At the HSE06 level, substitutional B on the Si site paired with substitutional Mg on the Si site in β-N4Si3 (q = 0, S = 1/2, approximately C1 symmetry) shows a total boron spin population of 0.00 electrons, a total magnesium spin population of 0.00 electrons, a total nitrogen spin population of 0.95 electrons and a total silicon spin population of 0.05 electrons.
At the HSE06 level, substitutional Mg on the B site paired with a N-on-B antisite in h-BN (P63/mmc) (charge state +2, total spin S = 1/2, near-C1 symmetry, experimental lattice constants) shows a total boron spin population of 0.02 electrons, a total magnesium spin population of 0.00 electrons and a total nitrogen spin population of 0.98 electrons.
According to r²SCAN on HSE06 geometries, substitutional B on the Ga site paired with substitutional Mn on the Ga site in GaN (spin-2 center in the 0 charge state, symmetry close to C1) has a total boron spin population of 0.01 electrons, a total gallium spin population of 0.10 electrons, a total manganese spin population of 3.75 electrons and a total nitrogen spin population of 0.13 electrons.
According to r²SCAN on HSE06 geometries, substitutional B on the C site paired with substitutional B on the Si site in 3C-CSi (F-43m) (3C, charge state -1, S = 1/2, approx. C_3v symmetry) has a total boron spin population of 0.59 electrons, a total carbon spin population of 0.30 electrons and a total silicon spin population of 0.11 electrons.